First-principles data

- Ru (0001), bare, reaction Ru(acac)2(CO)2 → Ru(acac)(CO)2* + acac* (Ru(acac)2(CO)2 = bis(acetylacetonato)dicarbonylruthenium) at a full inhibitor layer of acetic acid (bound by AcOH → C2H3O2* + ½ H2; 7.6 per nm²), less one molecule per cell,, 1.57 nm² cell, gas at 10 Pa: transition-state theory on optB88-vdW//r2SCAN+rVV10 (remark: not checked against measurements; a surface atom is drawn up, over an unknown barrier; from a constrained structure, not a true saddle; its electronic state is in doubt; with estimated vibrations) log10 of the surface reaction rate constant relative to the adsorbed state, k in s⁻¹, T = 250 °C -40.8